Calculations on FeNiCu (space group Imm2) with r²SCAN yield a calculated bandgap energy of 0.00 eV. With r²SCAN, we obtain for TiCrCo2 (space group P4/mmm) a total magnetic moment per atom of 1.02 μ_B/atom.